First-principles data

formula; case; method; remark; transition level above valence band of amorphous In2O3 (0/-1) [eV]; transition level below conduction band of amorphous In2O3 (0/-1) [eV]; transition level above valence band of amorphous HfO2 (0/-1) [eV]; transition level below conduction band of amorphous HfO2 (0/-1) [eV]
interstitial H near the interface of amorphous HfO2 on amorphous In2O3; 5.4 Å into the amorphous HfO2 from interface 2, bonded to 1 O at charge +1, bonded to 2 Hf at charge -1; DFT-HSE06; "one site in one model; a metastable level; this method missed its lab check"; 1.31; 0.73; 1.34; 4.21